Calculated properties

Compound & Symmetry & Case & Functional & Result \\
\hline
α-MoO3 & Pnma & +0.8% biaxial strain in the (010) plane & rev-vdW-DF2 & E_strained − E_unstrained 0.236 meV/atom; mean biaxial stress (tension positive) 0.756 GPa \\
vacancy-ordered double perovskite rubidium chloroplatinate & Fm-3m & +1% isotropic strain within the (001) plane & r²SCAN+D3(BJ)-ATM & E_strained − E_unstrained 0.445 meV/atom; mean biaxial stress (tension positive) 0.260 GPa \\
y-YPS & - & -2% isotropic strain within the (001) plane & PBEsol & E_strained − E_unstrained 7.967 meV/atom; mean biaxial stress (tension positive) -4.855 GPa \\
trigonal WTi2S2Se4 & P3m1 & -1% isotropic strain within the (0001) plane & r²SCAN+D3(BJ) & E_strained − E_unstrained 3.033 meV/atom; mean biaxial stress (tension positive) -2.178 GPa \\
rhombohedral Sn3PtS7Te & R3m & uniaxial strain ∥ [0001]: +1% & r²SCAN & E_strained − E_unstrained 0.701 meV/atom; applied uniaxial stress (σ > 0 for tension) 0.967 GPa \\
orthorhombic Nb16CuPt & Cmmm & +0.8% isotropic strain within the (010) plane & PET-OMat-S (machine-learned potential) & E_strained − E_unstrained 1.025 meV/atom; mean biaxial stress (tension positive) 1.141 GPa \\
monoclinic SnGeSe2 & C2/m & uniaxial strain ∥ [0001]: -2% & PBEsol & E_strained − E_unstrained 1.841 meV/atom; applied uniaxial stress (σ > 0 for tension) -1.216 GPa \\
rhombohedral Ti3Nb2V2N7 & R3m & +0.75% isotropic strain within the (0001) plane & PET-MAD-S 1.6 (machine-learned potential) & E_strained − E_unstrained 1.084 meV/atom; mean biaxial stress (tension positive) 2.470 GPa \\